Simulation summary

AlIrRuTi (space group F-43m, no. 216)
functional: mTASK
harmonic mean of the directional hole effective masses: 0.179 m_0

C15 V2Ta (space group Fd-3m, no. 227), -2% uniaxial deformation along [110]
functional: r2SCAN meta-GGA
mass per unit volume: 10.52 g/cm3
average nearest-neighbor distance ⟨dNN⟩: 2.627 Å
minimum first-shell coordination distance d_min of V: 2.460 Å
maximum distance from V to its first-shell neighbors: 2.537 Å
avg. transverse strain εT: 0.882 %

ZnMgTe2 (space group P-4m2, no. 115), periodic 1/1 multilayer
functional: HSE06 hybrid DFT
calculated Eg: 2.48 eV

In2Ga2SSe3 (space group Pm), -1% biaxial strain in the (001) plane
functional: r2SCAN+D3(BJ)
frequency of the lowest Γ-point optical mode (negative values denote imaginary frequencies): 48.84 cm^-1